At the LAK ΔSCF on r²SCAN geometries level, a Ga atom (with a share of the trapped electrons; neighbours O at 1.87, 1.91 and 1.96 Å; nearest metal Zn at 2.61 Å; 1.46 Å from the defect) at an O vacancy (charge 0; the missing O was bonded to 1 In, 1 Ga and 1 Zn; nearest metals Ga at 1.5 Å, Zn at 1.7 Å, In at 2.1 Å, Ga at 2.8 Å and Ga at 3.3 Å) in amorphous InGaZnO4 of low density (5.53 g/cm³) (remark: not checked against measurements; a learned potential made the glass) shows a Ga 2p BE shift vs. mean Ga BE of the defect-free film of -0.05 eV. At the HSE06 ΔSCF on r²SCAN geometries level, a Ga atom (with a share of the trapped electrons; neighbours O at 1.81, 1.93 and 1.95 Å; nearest metal Ga at 2.42 Å; 1.34 Å from the defect) at an O vacancy (charge 0; the missing O was bonded to 3 Ga; nearest metals Ga at 1.3 Å, Ga at 1.8 Å, Ga at 1.9 Å, Ga at 3.2 Å and Ga at 3.4 Å) in amorphous Ga2O3 (remark: not checked against measurements; a learned potential made the glass; includes a lasting rearrangement of the glass) shows a Ga 2p BE shift vs. mean Ga BE of the defect-free film of -0.46 eV. At the PBEsol ΔSCF on r²SCAN geometries level, S on N's site in wurtzite GaN (space group P63mc) (charge +1, atom: Ga with 3 N at 1.91 Å and 1 S at 2.25 Å, 2.3 Å from the defect) (remark: such values missed their lab check, which had only other elements) shows a Ga 2p core-level shift relative to the perfect crystal of 0.71 eV.